{"compound": "c-BN", "system": "defect pair of Mg replacing B and the N vacancy, charge +1, spin 1/2, about C3v symmetry, nucleus: B with 3 N at 1.48 to 1.49 Å, with the most spin, mean of 3 alike", "method": "r²SCAN on HSE06 geometries", "¹¹B quadrupolar coupling constant CQ [MHz]": 3.32, "spin density integrated over the atom's Voronoi cell [electrons]": 0.168}